First-principles data

PBEsol with spin–orbit coupling run on CaLaPtZn in Amm2 finished: electrical resistivity along the a axis at 300 K = 45 μΩ cm, electrical resistivity along the b axis at 300 K = 49 μΩ cm, resistivity parallel to c at 300 K = 51 μΩ cm
r²SCAN run on Ti4VRh3 in I4/mmm finished: electrical resistivity along the a axis at 300 K = 25 μΩ cm, resistivity parallel to c at 300 K = 50 μΩ cm
PBEsol with spin–orbit coupling run on Ta5Al3C in P63/mcm finished: electrical resistivity along the a axis at 300 K = 140 μΩ cm, resistivity parallel to c at 300 K = 34 μΩ cm
PBEsol with spin–orbit coupling run on Nb2AuSn in I4/mmm finished: electrical resistivity along the a axis at 300 K = 12 μΩ cm, resistivity parallel to c at 300 K = 26 μΩ cm
r²SCAN run on Hf2Nb2Zn in I4/mmm finished: electrical resistivity along the a axis at 300 K = 28 μΩ cm, resistivity parallel to c at 300 K = 81 μΩ cm
PBEsol with spin–orbit coupling run on Zr2IrSi2 in P4/mbm finished: electrical resistivity along the a axis at 300 K = 110 μΩ cm, resistivity parallel to c at 300 K = 52 μΩ cm
r²SCAN run on La8AsSe3S4 in R-3m finished: electrical resistivity along the a axis at 300 K = 34 μΩ cm, resistivity parallel to c at 300 K = 48 μΩ cm
r²SCAN run on YRh4Ge6 in I-42m finished: electrical resistivity along the a axis at 300 K = 46 μΩ cm, resistivity parallel to c at 300 K = 370 μΩ cm
PBEsol with spin–orbit coupling run on Li5Tl2 in R-3m finished: electrical resistivity along the a axis at 300 K = 21 μΩ cm, resistivity parallel to c at 300 K = 28 μΩ cm
r²SCAN run on HoCo2Si2 in I4/mmm finished: electrical resistivity along the a axis at 300 K = 17 μΩ cm, resistivity parallel to c at 300 K = 8.3 μΩ cm
r²SCAN run on Y3NiPt2Zn3 in P-62m finished: electrical resistivity along the a axis at 300 K = 68 μΩ cm, resistivity parallel to c at 300 K = 27 μΩ cm
r²SCAN run on InSb2Te4 in R-3m finished: electrical resistivity along the a axis at 300 K = 230 μΩ cm, resistivity parallel to c at 300 K = 390 μΩ cm
GGA-PBEsol run on HfFe4Al8 in I4/mmm finished: electrical resistivity along the a axis at 300 K = 17 μΩ cm, resistivity parallel to c at 300 K = 29 μΩ cm
r²SCAN run on BaMg2Au2 in I4/mmm finished: electrical resistivity along the a axis at 300 K = 13 μΩ cm, resistivity parallel to c at 300 K = 20 μΩ cm
PBEsol with spin–orbit coupling run on Li2AgSn2 in I41/amd finished: electrical resistivity along the a axis at 300 K = 15 μΩ cm, resistivity parallel to c at 300 K = 23 μΩ cm
r²SCAN run on Hf2ZrN in Cmmm finished: electrical resistivity along the a axis at 300 K = 35 μΩ cm, electrical resistivity along the b axis at 300 K = 22 μΩ cm, resistivity parallel to c at 300 K = 21 μΩ cm